Simulation summary

According to revTPSS, Ba₂TlNbO₆ in No. 148 (remark: doubtful: it includes the strain energy of another functional's geometry) has an E − E(I4/m) of 0.25 meV atom⁻¹.